Simulation summary

formula; symmetry; theory; result
tetragonal BaZn₃Ga; I4mm, no. 107; PET-MAD-S 1.6 (machine-learned potential); "c44 29.19 GPa; VRH Poisson's ratio 0.300; polycrystalline longitudinal sound velocity 3.477 km s⁻¹; speed of sound (shear waves, polycrystal) 1.857 km s⁻¹; ΘD (elastic) 221.4 K"
Cd5S3Te2; R3m; PET-MAD-S 1.6 (machine-learned potential); "c44 13.44 GPa; VRH Poisson's ratio 0.356; polycrystalline longitudinal sound velocity 3.636 km s⁻¹; speed of sound (shear waves, polycrystal) 1.721 km s⁻¹; ΘD (elastic) 187.8 K"
tetragonal MnAlSi; I4mm, no. 107; PBEsol; "c44 194.4 GPa; VRH Poisson's ratio 0.186; polycrystalline longitudinal sound velocity 8.554 km s⁻¹; speed of sound (shear waves, polycrystal) 5.315 km s⁻¹; ΘD (elastic) 763.9 K"
TiZnBi; I4/mmm; PET-OMat-S (machine-learned potential); "c44 18.66 GPa; VRH Poisson's ratio 0.329; polycrystalline longitudinal sound velocity 3.300 km s⁻¹; speed of sound (shear waves, polycrystal) 1.668 km s⁻¹; ΘD (elastic) 201.5 K"
tetragonal CaZrIr₂Al; I4̄m2, no. 119; MACE-MPA-0 (machine-learned potential); "c44 22.27 GPa; VRH Poisson's ratio 0.380; polycrystalline longitudinal sound velocity 4.061 km s⁻¹; speed of sound (shear waves, polycrystal) 1.784 km s⁻¹; ΘD (elastic) 219.5 K"
tetragonal Ti₄RuAg; P4/mmm, no. 123; PET-OMAD-S (machine-learned potential); "c44 77.76 GPa; VRH Poisson's ratio 0.292; polycrystalline longitudinal sound velocity 5.530 km s⁻¹; speed of sound (shear waves, polycrystal) 2.996 km s⁻¹; ΘD (elastic) 397.1 K"
tetragonal TiPtO₄; I4₁md, no. 109; MACE-MPA-0+D3(BJ) (machine-learned potential); "c44 80.88 GPa; VRH Poisson's ratio 0.375; polycrystalline longitudinal sound velocity 6.213 km s⁻¹; speed of sound (shear waves, polycrystal) 2.781 km s⁻¹; ΘD (elastic) 421.9 K"
tetragonal Cs₂InCl₅; I4mm, no. 107; PBEsol; "c44 5.09 GPa; VRH Poisson's ratio 0.318; polycrystalline longitudinal sound velocity 2.231 km s⁻¹; speed of sound (shear waves, polycrystal) 1.154 km s⁻¹; ΘD (elastic) 117.4 K"
tetragonal HfTi₂Zn₃; P4/mmm, no. 123; PBEsol; "c44 98.94 GPa; VRH Poisson's ratio 0.318"
SrB2C2; P4/mbm; PBEsol; "c44 57.36 GPa; VRH Poisson's ratio 0.215; polycrystalline longitudinal sound velocity 8.261 km s⁻¹; speed of sound (shear waves, polycrystal) 4.974 km s⁻¹; ΘD (elastic) 722.3 K"
hexagonal Zr₃Ti₃GaBi₂; P6̄2m, no. 189; MACE-MPA-0 (machine-learned potential); "c44 83.73 GPa; highest Γ-point phonon frequency of the simulation cell 236.1 cm^-1; VRH Poisson's ratio 0.273; polycrystalline longitudinal sound velocity 4.950 km s⁻¹; speed of sound (shear waves, polycrystal) 2.768 km s⁻¹; ΘD (elastic) 333.8 K"
tetragonal RhPt₅Pd₄; P4/mmm, no. 123; PET-MAD-S 1.6 (machine-learned potential); "c44 61.23 GPa; VRH Poisson's ratio 0.385; polycrystalline longitudinal sound velocity 4.003 km s⁻¹; speed of sound (shear waves, polycrystal) 1.731 km s⁻¹; ΘD (elastic) 235.9 K"
Au2Ag2SnBi; I4mm; SevenNet-0 (machine-learned potential); "c44 4.30 GPa; VRH Poisson's ratio 0.445; polycrystalline longitudinal sound velocity 2.623 km s⁻¹; speed of sound (shear waves, polycrystal) 0.825 km s⁻¹; ΘD (elastic) 99.51 K"
rhombohedral Cd₄AlGa₃As₄S₄; R3m, no. 160; PBEsol; "c44 24.62 GPa; highest Γ-point phonon frequency of the simulation cell 403.3 cm^-1; CdGaAsS–CdAlAsS mixing energy (R3m endmembers as reference) 0.710 meV atom⁻¹; VRH Poisson's ratio 0.305; polycrystalline longitudinal sound velocity 4.605 km s⁻¹; speed of sound (shear waves, polycrystal) 2.437 km s⁻¹"
tetragonal Pt₇SnSb₂; I4/mmm, no. 139; PET-OMat-S (machine-learned potential); "c44 45.45 GPa; VRH Poisson's ratio 0.365; polycrystalline longitudinal sound velocity 3.820 km s⁻¹; speed of sound (shear waves, polycrystal) 1.761 km s⁻¹; ΘD (elastic) 223.0 K"
tetragonal BaAgSn; P4/nmm, no. 129; SevenNet-l3i5 (machine-learned potential); "c44 8.86 GPa; VRH Poisson's ratio 0.338; polycrystalline longitudinal sound velocity 2.647 km s⁻¹; speed of sound (shear waves, polycrystal) 1.309 km s⁻¹; ΘD (elastic) 137.2 K"